According to r2SCAN with HSE06 band edges, Co on Al's site in luzonite Ga3AlAs4 (P-43m) (an ordered alloy) (remark: not converged with the cell's size; less sure for a partly filled d or f shell; this method missed its lab check) has a transition level above valence band (0/-1) of 0.15 eV and a transition level below conduction band (0/-1) of 1.52 eV.

At the HSE06 level, an In–In defect pair (In_Ge–In_Ge) in diamond-cubic Ge (Fd-3m) (net spin moment: 1 μB for charge -1, 0 μB for charge -2) (remark: the pair isn't bound at some charges) shows a transition level above valence band (-1/-2) of 0.60 eV and a transition level below conduction band (-1/-2) of 0.19 eV.

At the G0W0 from r2SCAN + r2SCAN relaxation energies level, Pt on the La site (Pt_La) in cubic La2O3 (Wyckoff 24d, CN = 6 (O), d_avg = 2.45 Å) (remark: spin-orbit coupling matters here, and is left out; less sure for a partly filled d or f shell; r2SCAN misplaces the host's 4f levels; the host's gap may be too narrow; not converged with the cell's size; not checked against measurements) shows a transition level above valence band (+2/+1) of 1.44 eV and a transition level above valence band (-1/-3) of 3.25 eV.

According to HSE06, a B–F defect pair (B_Si–F_O) in hafnon (HfSiO4) (most favourable atomic arrangement for each defect charge) (remark: not checked against measurements) has a transition level above valence band (+1/0) of 0.38 eV, a pressure coefficient of the transition level's height above the valence band (+1/0) of -12 meV/GPa and a pressure coefficient of the transition level's depth below the conduction band (+1/0) of 37 meV/GPa.

According to r2SCAN, a Mg–vacancy defect pair (Mg_Al–V_Al) in 2H-AlN (net spin moment: 2 μB for charge -2, 1 μB for charge -3) (remark: the pair isn't bound at some charges; this method missed its lab check) has a transition level above valence band (-2/-3) of 2.39 eV and a transition level below conduction band (-2/-3) of 2.51 eV.

According to DD-RSH-CAM, Rh on the Be site (Rh_Be) in wurtzite BeO (remark: less sure for a partly filled d or f shell; the host's gap may be too wide) has a transition level above valence band (+2/+1) of 2.40 eV, a transition level below conduction band (+2/+1) of 9.26 eV, a transition level above valence band (+1/0) of 4.08 eV, a transition level below conduction band (+1/0) of 7.58 eV, a transition level above valence band (0/-1) of 6.80 eV and a transition level below conduction band (0/-1) of 4.86 eV.

At the DD-r2SCAN level, a Ge–C defect pair (Ge_Si–C_i) in c-Si (net spin moment: 1 μB for charge +1, 0 μB for charge 0) shows a transition level above valence band (+1/0) of 0.33 eV and a transition level below conduction band (+1/0) of 0.82 eV.

According to r2SCAN with HSE06 band edges + a polaron self-interaction correction, Li on the Al site (Li_Al) in ordered In0.5Al0.5P (P-4m2) (remark: may be too deep) has a transition level above valence band (-1/-2) of 0.66 eV and a transition level below conduction band (-1/-2) of 1.61 eV.

At the rev-vdW-DF2 level, substitutional defect Si_Se in an unsupported 1T-HfSe2 sheet one monolayer thick (remark: such values missed their lab check) shows a transition level above valence band (-1/-2) of 0.73 eV, a transition level below conduction band (-1/-2) of -0.16 eV and a transition level relative to the vacuum level (-1/-2) of -4.96 eV.

According to DD-RSH-CAM, Sr on the Zr site (Sr_Zr) in ordered Hf0.5Zr0.5O2 (P21) (ordered phase of the alloy) has a transition level above valence band (0/-2) of 1.83 eV and a transition level below conduction band (0/-2) of 4.89 eV.

At the DD-r2SCAN level, Ti on the B site (Ti_B) in BN (F-43m) (most favourable atomic arrangement for each defect charge) (remark: not checked against measurements) shows a transition level above valence band (0/-1) of 5.76 eV, a pressure coefficient of the transition level's height above the valence band (0/-1) of 8 meV/GPa and a pressure coefficient of the transition level's depth below the conduction band (0/-1) of -4 meV/GPa.

According to HSE06, Na on the Ga site (Na_Ga) in monoclinic Ga2O3 (on Ga bonded to 6 O at 2.00 Å on average, magnetization 1 μB per cell at charge +1 and 0 μB per cell at charge 0) has a transition level above valence band (+1/0) of 0.91 eV and a transition level below conduction band (+1/0) of 3.30 eV.